DFT results

decomposition of adsorbed cyclo[CCHCHCHCH] to adsorbed cyclo[CCCHCHCH] and adsorbed H on Si-terminated PtSi(011) (cell axes b < a < c)
functional: rev-vdW-DF2
remark: not checked against measurements
reaction energy with each species adsorbed separately: 0.07 eV

[Y(NH3)(OH)(H2O)6]2+ cation in aqueous media, dodecahedral, S = 0
functional: B3LYP-D4/C-PCM with no outer waters
O–H bond length of the H with the most positive partial charge: 0.971 Å
zero-point vibrational energy (ZPVE): 507.4 kJ mol⁻¹
coordination number of Y: 8

bare Co(0001) surface, reaction [C6H5N]H* + CoCp2 → [C6H5N]Co(C5H5)* + CpH (CoCp2 = bis(cyclopentadienyl)cobalt) at a full inhibitor layer of aniline (bound by aniline → C6H6N* + ½ H2; 2.0 per nm²), less one molecule per cell,, slab cell with a surface area of 1.47 nm²
functional: r2SCAN+rVV10
remark: not checked against measurements; a structure isn't fully relaxed; from a constrained structure, not a true saddle
E_TS relative to the separated reactants: 1.98 eV
activation energy E_a referenced to the adsorbed state: 3.00 eV

low-density amorphous InGaZnO4 (5.24 g/cm³), H atom (neighbours Zn at 1.55 Å (which has 2 O); nearest O at 2.74 and 2.77 Å) at an O vacancy holding one H (charge 0; as H on metal; the missing O was bonded to 1 In, 1 Ga and 1 Zn; nearest metals Zn at 2.1 Å, Ga at 2.2 Å, In at 2.3 Å, Zn at 2.8 Å and In at 3.0 Å)
functional: HSE06 on r2SCAN geometries
remark: not checked against measurements; a learned potential made the glass; this form is never the stable one in HSE06
one-third of the trace of the ¹H hyperfine tensor: 54.6 MHz
smallest-magnitude principal value of the ¹H hyperfine tensor: 52.4 MHz
¹H hyperfine coupling tensor principal component (intermediate in magnitude): 52.9 MHz
principal hyperfine parameter A_ii of ¹H (largest in magnitude): 58.6 MHz

HF attack on the germanium model cluster GeH(OH)2-GeH3 with Ge–Ge bond rupture in aqueous solution, 3 additional explicit H₂O, etchant at 1 mol L⁻¹, associative reaction path
functional: ωB97M-V/SMD//B3LYP-D4
remark: this method missed its lab check
relative Gibbs energy of the pre-reactive complex (25 °C, separated reactants as zero): 19.0 kJ mol⁻¹
relative Gibbs energy of intermediate 1 (adduct, 25 °C, separated reactants = 0): 59.6 kJ mol⁻¹
free energy of the second transition state (Ge–Ge bond breaking) with respect to the isolated reactants at 25 °C: 141.5 kJ mol⁻¹
Gibbs free energy change at 25 °C from the separated reactants to the second intermediate, with the bond broken and a new group bonded to the central atom: 134.0 kJ mol⁻¹
Gibbs energy ΔG of the post-reactive complex relative to the reactants at infinite separation (25 °C): -1.0 kJ mol⁻¹

the gas-phase dissociative ionization e⁻ + IrBr3 → IrBr2 + Br⁺ + 2 e⁻
functional: r2SCAN-D4//ωB97X-D3(BJ)
remark: not checked against measurements
thermochemical threshold at 0 K: 14.14 eV

amorphous 1:3:2 indium-gallium-zinc oxide, Ga atom (neighbours O at 1.79, 1.82 and 1.84 Å; nearest metal Ga at 2.67 Å; 1.87 Å from the defect) at an O vacancy (charge +1; the missing O was bonded to 2 Ga and 1 Zn; nearest metals Ga at 1.9 Å, Ga at 1.9 Å, Zn at 2.8 Å, Ga at 3.2 Å and Ga at 3.3 Å)
functional: HSE06 on r2SCAN geometries
remark: a learned potential made the glass; this form is never the stable one in HSE06
s-orbital spin population in the atom's PAW sphere: 0.035 electrons
atomic p spin population (PAW sphere): 0.081 electrons
on-site d spin population (PAW sphere): 0.019 electrons

AlF2* → AlF* + F* on the Al-terminated Al3Ta(110) surface
functional: RPBE//rev-vdW-DF2
remark: this method puts whole depositions too far uphill
reaction energy with each species adsorbed separately: 0.56 eV

the reaction CH3CH2CH2CH* → CH3CH2CH2C* + H* on Co/Si-terminated CoSi(100)
functional: RPBE//rev-vdW-DF2
E_TS − E_IS, with the adsorbed reactant as initial state: 0.90 eV

decomposition of adsorbed SiHN(CH3)2 to adsorbed N(CH3)2 and adsorbed SiH on the W(110) surface
functional: rev-vdW-DF2
length of the breaking N-Si bond in the transition state: 2.83 Å
magnitude of the imaginary vibrational wavenumber at the saddle point, slab kept rigid: 53 cm⁻¹
q_Bader(ads) at the TS: -0.59 e
change in forward activation energy on including zero-point energy: -0.05 eV

amorphous In-Ga oxide (In:Ga = 3:1), Ga atom (bonded to 4 O; 2.04 Å from the defect) at an O vacancy (charge +2; the missing O was bonded to 1 In and 2 Ga; nearest metals Ga at 2.0 Å, Ga at 2.1 Å, In at 2.2 Å, Ga at 3.2 Å and In at 3.2 Å)
functional: r2SCAN meta-GGA
remark: not checked against measurements; a learned potential made the glass; without the cell's charged background, about 0.2 eV higher per unit of positive charge; with the core hole its sign may differ
Ga 1s binding energy shift in the initial-state approximation, relative to the Ga mean in the pristine film: 0.28 eV
defect-induced initial-state shift in the Ga 1s binding energy of the same atom: -0.04 eV

the gas-phase dissociative ionization e⁻ + C2F5CH=CH2 → CF3CFCHCH2⁺ + F + 2 e⁻, parent molecule: 3,3,4,4,4-pentafluoro-1-butene
functional: PBE0-D3(BJ)//ωB97X-D3(BJ)
thermochemical threshold at 0 K: 12.73 eV

parallel bilayer of HfS2 in AbC CaB stacking, stacking notation starts at the bottom, capitals mark anions
functional: r2SCAN+rVV10
remark: not checked against measurements
energy difference ΔE from the AbC AbC configuration: 72.71 meV per unit cell
vertical distance between the nearest atomic planes of adjacent layers: 3.596 Å

otherwise clean Si(001)-2×1, with its top two layers of Ge, reaction H* + H* → H2(g) (recombinative desorption) at neighbouring atoms of two dimers in one row (Ge-H and Ge-H), lateral cell area of 2.36 nm²
functional: transition-state theory on r2SCAN+rVV10
remark: this method missed its lab check on barriers; the reference surface relaxed to a lower form
decadic logarithm of the kinetic constant for passing over the barrier, k in s⁻¹, at 400 °C: 3.3
decadic logarithm of the kinetic constant for passing over the barrier, k in s⁻¹, at 600 °C: 5.6
decadic logarithm of the kinetic constant for passing over the barrier, k in s⁻¹, at 800 °C: 7.0
decadic logarithm of the kinetic constant for passing over the barrier, k in s⁻¹, at 1000 °C: 8.0

initially bare Ir(111), after adsorbing 1.3 Br per nm², 0.76 nm² cell
functional: r2SCAN+rVV10
remark: this method missed its lab check on level shifts
work function Φ: 5.21 eV
Δφ vs. the unmodified surface: -0.44 eV

lithium metaniobate (R3c), structure type LiNbO3, shear plane (0001), shear direction [2-1-10], other σ_ij = 0
functional: r2SCAN meta-GGA
separation of the niobium–oxygen neighbours most extended by the load when sheared to 0% strain: 2.135 Å
separation of the niobium–oxygen neighbours most extended by the load when sheared to 1.4% strain: 2.165 Å
separation of the niobium–oxygen neighbours most extended by the load when sheared to 3.5% strain: 2.211 Å
separation of the niobium–oxygen neighbours most extended by the load when sheared to 7% strain: 2.295 Å
separation of the niobium–oxygen neighbours most extended by the load when sheared to 10.5% strain: 2.394 Å
separation of the niobium–oxygen neighbours most extended by the load when sheared to 12.2% strain: 2.449 Å

YIr4B4 (P42/n), structure optimized with r2SCAN
functional: PBEsol + Boltzmann transport with a constant relaxation time
remark: the same calculation in r2SCAN missed its lab check on Hall coefficients for a constant mean free path; so anisotropic that a polycrystal's value can lie far from the mean
low-field ordinary Hall constant at 295 K for a field applied along the a direction (positive if hole-like): 4.13 ×10⁻¹⁰ m³/C
initial slope dρ_H/dB of the ordinary Hall resistivity at 295 K for B ∥ c (negative if electron-like): 0.804 ×10⁻¹⁰ m³/C
ordinary Hall effect (OHE) coefficient averaged over orientations at 295 K (weak field, negative for electrons): 3.02 ×10⁻¹⁰ m³/C

copper dialuminide (I4/mcm), S diffusing interstitially, highest TS for 3D diffusion, S coordination: 4 Al + 2 Cu, off-lattice host Al
functional: r2SCAN meta-GGA
lower local-mode energy ħω_⊥ of sulfur transverse to the path (frozen host): 29 meV
ħω of S (stiffer of two modes perpendicular to the path, fixed host): 49 meV

Al(CH3CH(CH2)CH3)F2 adsorbed on Al-terminated Al3Ti(110)
functional: detailed balance with unit sticking on optB88-vdW//rev-vdW-DF2
remark: the same calculation in rev-vdW-DF2 missed its lab check on binding energies
lg(k_des/s⁻¹) at T = 200 °C: -3.2
lg(k_des/s⁻¹) at T = 300 °C: 0.5
lg(k_des/s⁻¹) at T = 400 °C: 3.1

InAl7N8 (Cm), Ag_i, chemically ordered alloy
functional: r2SCAN with HSE06 band edges
remark: a lower state may be missing; a further charge may be stable
upper limit of the stable charge-state range: 1 e
lower limit of the stable charge states: 0.00 e

L12 scandium trialuminide, Ta_Al
functional: DFT (PBEsol)
remark: not checked against measurements
algebraically smallest eigenvalue of P_ij, the elastic dipole tensor (positive if the crystal expands): 2.2 eV
middle principal value of the elastic dipole tensor P_ij (positive = expands the crystal): 2.2 eV
maximum eigenvalue of the elastic dipole tensor P_ij (positive = expansive): 6.7 eV

TaMo2B2 (P4/mbm), structure optimized with r2SCAN
functional: LAK + Boltzmann transport with a constant mean free path
remark: the same calculation in r2SCAN missed its lab check
low-field ordinary Hall constant at 295 K for a field applied along the a direction (positive if hole-like): -2.04 ×10⁻¹⁰ m³/C
initial slope dρ_H/dB of the ordinary Hall resistivity at 295 K for B ∥ c (negative if electron-like): -2.23 ×10⁻¹⁰ m³/C
ordinary Hall effect (OHE) coefficient averaged over orientations at 295 K (weak field, negative for electrons): -2.10 ×10⁻¹⁰ m³/C

bare Ru(10-10) surface, reaction H2 → H* + H*, 0.92 nm² slab cell, gas phase at 10 Pa
functional: transition-state theory on r2SCAN+rVV10
remark: this method missed its lab check on barriers; assumes that the H is carried off; no saddle was found; r2SCAN+rVV10's magnetism here may be an artefact; the adsorbed molecule has a nearly broken bond
lg(r_net / s⁻¹) per site, competing pathways excluded, T = 150 °C: 5.3
lg(r_net / s⁻¹) per site, competing pathways excluded, T = 250 °C: 5.2
lg(r_net / s⁻¹) per site, competing pathways excluded, T = 350 °C: 5.2
lg(r_net / s⁻¹) per site, competing pathways excluded, T = 450 °C: 5.1

NiAl(110), terrace coverage 9.7 F/nm², etch step *AlF2 + *F → AlF3(g) (the Al is an adatom, and takes F from the terrace), A = 0.92 nm² per surface cell
functional: r2SCAN+rVV10
remark: other bonds change too
q_TS(Ni) of the reacting atom (Bader): -1.18 e
q_TS(F) of the reacting atom (Bader): -0.89 e

adsorbed F atom on B-precovered Mo(321), B precoverage 23.4 × 10¹⁴ cm⁻², lateral cell area: 1.11 nm²
functional: optB88-vdW//rev-vdW-DF2
remark: the same calculation in rev-vdW-DF2 missed its lab check on clean surfaces; the surface itself rearranges; the layer rearranges into a lower form than its reference
binding energy to the surface (negative if bound): -5.06 eV
adsorption energy difference from the bare surface (positive if weaker): 0.73 eV

isolated neutral Nb–Pt atom pair, lowest electronic state located, positive if the negative end points away from Pt
functional: scalar-relativistic r2SCAN
dipole moment at R = 1.4 Å: 0.08 D
dipole moment at R = 1.5 Å: -0.12 D
dipole moment at R = 1.6 Å: -0.34 D
dipole moment at R = 1.8 Å: -0.97 D
dipole moment at R = 2 Å: -1.89 D

free-standing HfO2 slab (parent phase: tetragonal P42/nmc, orientation: (101), cation layers: 5), indexed in a 3.6 × 3.6 × 5.2 Å basis, double-sided HF adsorption, 4 per side per 45 Å² cell
functional: r2SCAN+rVV10
remark: the same calculation in HSE06 missed its lab check; it may have no barrier to the lower form; sensitive to the arrangement of H; only metastable; the k-mesh can miss a band edge
IE from the bulk valence band edge (higher-E_vac face): 6.66 eV
ionisation potential from the bulk valence band maximum at the lower-vacuum-level face: 6.61 eV

gas-phase dissociation ZnH(NHtBu) → ZnH + NHtBu
functional: ωB97M-V//ωB97X-D3(BJ)
remark: not checked against measurements
BDE at 0 K: 3.36 eV

one Al atom on free-standing graphene with a six-atom hole (one ring) whose 6 rim atoms each carry one F
functional: HSE06+rVV10 on r2SCAN+rVV10 geometries
remark: the same calculation in r2SCAN+rVV10 missed its lab check; a lower state that displaces an atom of the sheet isn't counted
maximum binding energy over all sites, relative to the free atom (positive = bound): 1.00 eV
energy at the global minimum site vs. adatom on the pristine sheet: 0.13 eV

splitting of CHNH2* into NH2* + CH* on the mixed aluminum/rhodium-terminated RhAl(110) surface
functional: r2SCAN+rVV10//rev-vdW-DF2
remark: the same calculation in rev-vdW-DF2 missed its lab check
E_TS − E_IS, with the adsorbed reactant as initial state: 1.01 eV

Ti lattice-matched in-plane to an Nb(110) substrate
functional: RPBE
remark: the same calculation in r2SCAN+rVV10 missed its lab check on wetting
formation energy per atom of monolayer 1 relative to the unstrained bulk metal (negative = wetting): -0.08 eV
layer-resolved formation energy per atom, ML 2, relative to unstrained bulk metal: 0.02 eV
layer-resolved formation energy per atom, ML 3, relative to unstrained bulk metal: 0.07 eV
surface energy change Δγ at 1 ML, with the film metal referenced to its bulk: -0.16 J m⁻²
average energy per atom to desorb the whole first monolayer as free atoms: 4.89 eV
energy cost per atom of placing the first monolayer in the second layer, with the substrate's top layer above it: 0.17 eV

clean Si0.25Ge0.75(001)-2×1, band of the bend of SiH bonded to two Ge and Si (2 modes per cell) at the reacting site after the step GeH4(g) → GeH3* + H* (at the two atoms of one dimer (bare Si and bare Si)), 2.5 nm² cell
functional: r2SCAN+rVV10
remark: not checked against measurements; this method's intensities are noisy on Si and Ge, and weak ones by twofold or more; the product may have lower forms
surface-normal component of the infrared intensity per cell: 0.5 km/mol